ordered Sn₀.₅Ge₀.₅ (space group P3m1, no. 156), (0001)-plane biaxial strain: +1% / r2SCAN / energy relative to the unstrained cell: 1.843 meV/atom / mean in-plane stress, positive in tension: 1.147 GPa
CaCeZr2O7 (space group Imma), +1.5% biaxial strain in the (100) plane / PBE / energy relative to the unstrained cell: 4.928 meV/atom / mean in-plane stress, positive in tension: 4.065 GPa